DFT results

* F-modified Si(100) (13.5 F nm⁻² added to the bare p(2×2) buckled-dimer reconstruction), one impact of a neutral 50 eV Ar atom, normal impact, aimed 0.1 Å from the top Si atom, perpendicular distances of the path 1.30 Å to F 0.8 Å above the top and 1.50 Å to F 0.6 Å above the top, slab temperature 0 K, depth zero at the host's highest atom, positive into the slab, negative above: r2SCAN molecular dynamics (remark: the slab is thin for this impact; one trajectory, not a mean) depth z of the projectile 0.8 fs into the simulation -3.75 Å, depth z of the projectile 5 fs into the simulation -3.10 Å, depth z of the projectile 9.2 fs into the simulation -2.45 Å, depth z of the projectile 13.6 fs into the simulation -1.80 Å, depth z of the projectile 19 fs into the simulation -1.21 Å, depth z of the projectile 20.2 fs into the simulation -1.15 Å
* Cl/SiO2(101) (α-cristobalite, Cl coverage 4.9 nm⁻²), one impact of a neutral 25 eV Ar atom, target at 0 K, bombarded at normal incidence, line of incidence 1.52 Å from Cl (1.5 Å above the surface) and 1.48 Å from Si (0.5 Å deep), depth zero at the highest host atom, negative on the vacuum side: r2SCAN molecular dynamics (remark: one trajectory, not a mean) depth z of the projectile 34 fs into the simulation -1.64 Å, depth z of the projectile 42 fs into the simulation -1.06 Å, depth z of the projectile 58.5 fs into the simulation 0.06 Å, depth z of the projectile 83.8 fs into the simulation 1.29 Å, depth z of the projectile 115.4 fs into the simulation 2.58 Å, depth z of the projectile 198.5 fs into the simulation 2.62 Å
* restructured amorphous Si3N4 with fluorine and NH, one impact of a neutral 50 eV Ar atom, 30° from the surface normal, b = 0.63 Å from N (1.0 Å below top) and b = 1.27 Å from H (0.8 Å below top), T_slab = 0 K, at the peak-force instant of the projectile: r2SCAN molecular dynamics (remark: the slab is thin for this impact; one trajectory, not a mean; a learned potential made the glass) signed depth of the projectile from the uppermost host atom (positive downward) -0.28 Å